DFT results

compound & symmetry & system & theory & remark & result \\
\hline
a free-standing (101) film of 6 cation layers cut from tetragonal (P42/nmc) Hf0.5Zr0.5O2 & - & indexed on a 3.6 × 3.6 × 5.2 Å cell, Hf and Zr in alternate planes, bare, doped with 2 La for Hf and 1 O vacancy per 45 Å² cell, dopants in the second cation layer & one-shot HSE06 on r2SCAN+rVV10 orbitals and geometries & not checked against measurements; the doped film is only metastable; the k-mesh can miss a band edge & ionisation energy (face near the dopants) 6.56 eV; ionisation energy (far face) 7.89 eV; electron affinity (face near the dopants) 1.70 eV; electron affinity (far face) 3.02 eV; calculated band gap (counting any surface states) 4.86 eV \\
vacancy–substitutional complex V_Te–Cr_Mo in a freestanding 2H-MoTe$_2$ sheet & - & - & dielectric-dependent range-separated hybrid r2SCAN & - & most stable charge with Fermi level in mid gap 0.00 e; highest stable charge 1 e; lowest stable charge -2 e \\
solid C2H8Br2Si2 (SMILES Br[SiH2]CC[SiH2]Br) & - & molecular crystal, space group Pbca, 4 formula units per primitive cell & rev-vdW-DF2 & - & mean Si-Br bond length 2.276 Å; mean Si-C bond length 1.875 Å; shortest intermolecular Br-Si contact 3.65 Å; shortest intermolecular Br-H contact 3.11 Å; shortest intermolecular Br-Br contact 3.80 Å \\
GaN & No. 186 & ordered alloy formed by replacing 1 out of every 8 N atoms with Si, wurtzite structure, neutral Ga8N7Si cell of symmetry P3m1, in tension along [0001], other stresses relaxed & r2SCAN & - & strain energy (at 10% tensile strain) 99.5 meV/atom; strain energy (at 10.3% tensile strain) 104.7 meV/atom; strain energy (at 12.5% tensile strain) 108.8 meV/atom \\
B-Nb$_2$O$_5$ & - & Nb-site Mg & HSE06 & this charge state isn't settled & distance from the Mg atom to its nearest neighbour, O (charge -1) 1.95 Å; displacement of the Mg atom from the lattice site (charge -1) 0.20 Å; distance from the Mg atom to its nearest neighbour, O (charge -2) 2.02 Å; displacement of the Mg atom from the lattice site (charge -2) 0.18 Å; distance from the Mg atom to its nearest neighbour, O (charge -3) 1.99 Å; displacement of the Mg atom from the lattice site (charge -3) 0.12 Å \\
H$_2$O adsorbed on Al-terminated theta-CuAl$_2$(001) & - & - & rev-vdW-DF2 & this method missed its lab check on binding energies & harmonic free energy of adsorption at 10 Pa (200 °C) 0.52 eV; harmonic free energy of adsorption at 10 Pa (300 °C) 0.74 eV; harmonic free energy of adsorption at 10 Pa (400 °C) 0.96 eV \\
one Ne atom on free-standing monolayer 1H-MoS2 with one Mo vacancy & - & in its physisorption well & r2SCAN+rVV10 & - & distance from the sheet's mid-plane 4.50 Å; lateral distance from the defect's centre 0.03 Å; Bader charge of Ne -0.01 e; shortest distance from the guest Ne to the sheet's S 3.48 Å; largest displacement of an atom of the sheet 0.00 Å; net spin moment 0.00 μB \\
the reaction AlH(CH3)2I* + TiI3* → Ti(CH3)I3* + AlH(CH3)I* on Al-terminated γ-TiAl(110) & - & - & optB88-vdW//rev-vdW-DF2 & the same calculation in rev-vdW-DF2 missed its lab check; an adsorbate has partly split; only an estimate, as no saddle converged & activation barrier from the separately adsorbed reactants 0.19 eV \\
bare W(110) & - & reaction ZrCl4 → ZrCl3* + Cl* at a full inhibitor layer of butanethiol (bound by BuSH → C4H9* + S* + ½ H2; 2.7 per nm²), 1.48 nm² cell, gas at 10 Pa & transition-state theory on optB88-vdW//r2SCAN+rVV10 & not checked against measurements; from a constrained structure, not a true saddle; the inhibitors move aside, over an unknown barrier; the top may be a constrained point on the way into the layer; with estimated vibrations & Arrhenius activation energy of the reaction from the adsorbed state (250 °C) 0.81 eV; log10 of the rate constant of the reaction from the adsorbed state in s⁻¹ (250 °C) 5.6; log10 of the reverse rate constant in s⁻¹ (250 °C) 8.2; log10 of the forward rate per site in s⁻¹, ignoring the reverse reaction (250 °C) 2.9 \\
Mg2Ru5B4 & Pbam & r2SCAN structure, axes c < a < b & PBEsol + Boltzmann transport with a constant mean free path & the same calculation in r2SCAN missed its lab check; so anisotropic that a polycrystal's value can lie far from the mean & apparent carrier density from the size of the mean Hall coefficient at 295 K 3.33 ×10²² cm⁻³; Hall mobility at 295 K per nm of mean free path 1.08 cm²/(V s) \\
wurtzite-phase Al$_{0.75}$Sc$_{0.25}$N in which arsenic occupies 8.33% of the anion positions & - & stress-free, one quasi-random Al36Sc12N44As4 cell, single domain & PBEsol & not checked against measurements & elastic constant C11 287 GPa; elastic constant C12 142 GPa; elastic constant C13 108 GPa; elastic constant C33 221 GPa; elastic constant C44 88 GPa \\
Si(110), with one H on each top Si atom & - & etch step (*Si)(*SiH)2SiH + H2O(g) → (*SiH)2SiH(OH) + *SiH (H2O breaking the Si-Si back bond), 1.25 nm² cell & r2SCAN+rVV10 & not checked against measurements & adsorption energy before reaction (negative if bound) -0.14 eV; reaction energy (from the separated reactants to the product) -0.21 eV \\
WS$_2$ (3 layers, stacked AbA BcB CaC) & - & sites lettered from the bottom, anions in capitals & LDA & not checked against measurements & lattice constant (fixed at the lone layer's) 3.131 Å; electrostatic potential step (vacuum above minus below) -159.1 mV; out-of-plane 2D polarization (positive upward) -1.409 pC/m \\
pristine MgO (100) facet & - & surface Mg atom (bonded to 5 O, and to Br of the adsorbate; 0.1 Å above the adsorbate-free surface's top heavy atom) beside reacted HBr (split into Br (on Mg) and H (on O)), coverage 0.71 per nm² & r2SCAN on r2SCAN+rVV10 geometries & other products may be lower & Bader charge of Mg (ground state) 1.68 e; Bader charge of Mg (with the core hole, counting its charge) 2.23 e \\
ScAl$_7$N$_8$ & No. 8 & Al-site Ti, an ordered alloy, on the 2a site with 4 N neighbours at a mean 1.91 Å & HSE06 & less sure for a partly filled d or f shell; the host's gap may be too narrow; this method missed its lab check & transition level above valence band (+1/0) 3.48 eV; transition level below conduction band (+1/0) 1.90 eV; transition level above valence band (0/-1) 4.73 eV; transition level below conduction band (0/-1) 0.65 eV \\
NH$_3$ + O → NH$_2$ + OH reaction with all species adsorbed on Ru(10-15) & - & - & rev-vdW-DF2 & not checked against measurements & reaction energy (each species adsorbed separately) -0.18 eV \\
antipolar orthorhombic (Pbca) ZrO2 with Y on 12.5% of the cation sites and compensating vacancies on 3.12% of the O sites, with the dopants filling adjacent cation planes in turn, normal to the polar phase's c axis & - & stress-free, Zr28Y4O62 cell & r2SCAN+rVV10 & - & volume per cation site 34.33 Å³ \\
gas-phase reaction GeF4(C2H4) → GeF4 + C2H4 & - & - & PBE0-D3(BJ) & not checked against measurements; a ligand is only loosely held & bond dissociation enthalpy at 298 K 8.8 kJ/mol; reaction entropy at 298 K and 1 bar 100 J/(mol K) \\
gas-phase reaction Ta(O)Et3 → Ta(O)HEt2 + C2H4 & - & - & CCSD(T)//PBE0-D3(BJ) & not checked against measurements & reaction enthalpy at 298 K 121.5 kJ/mol \\
hafnon (HfSiO$_4$) & - & Hf-site Sb, in its lowest form at each charge & r2SCAN & not checked against measurements & transition level above valence band (+1/-1) 2.48 eV; pressure coefficient of the transition level's height above the valence band (+1/-1) 48 meV/GPa; pressure coefficient of the transition level's depth below the conduction band (+1/-1) -23 meV/GPa \\
HfO$_2$ & No. 29 & vacancy-mediated F diffusion on the O sublattice, path: the lowest for long-range travel along one line, charge +3 & r2SCAN & the pair may not be bound; a rival form or path lies close; not checked against measurements & migration volume (positive if pressure raises the barrier) 1.4 Å³; slope of the migration barrier with tensile biaxial strain in the (001) plane -15 meV/%; slope of the migration barrier with tensile strain under uniaxial stress along [100] 20 meV/% \\
one Co atom on free-standing graphene with a divacancy rebuilt as three pentagons and three heptagons & - & - & rev-vdW-DF2 on r2SCAN+rVV10 geometries & not checked against measurements & barrier to pass through the sheet from where it lands 1.69 eV \\
wurtzite AlN with 16.7% Ca and 16.7% Hf on the cation sublattice & - & stress-free, one quasi-random Al32Ca8Hf8N48 cell & LDA & - & static permittivity perpendicular to c (at fixed strain) 10.08; static permittivity along c (at fixed strain) 12.88 \\
non-crystalline SiO$_2$ with 4.1 surface OH groups per square nanometer & - & reaction [C11H19O2]* + Mo(CO)6 → [C11H19O2]Mo(CO)5* + CO at a full inhibitor layer of 2,2,6,6-tetramethyl-3,5-heptanedione (enol) (bound by Hthd + OH* → C11H19O2* + H2O; 1.4 per nm²), 1.45 nm² cell & optB88-vdW//r2SCAN+rVV10 & not checked against measurements; one patch of a glass that a learned potential made; the reference layer relaxed to a lower form; the slab has a lower form & reaction energy (from the separated reactants to the adsorbed products) 0.67 eV; reaction energy (from the separated reactants to the separated products) 0.88 eV \\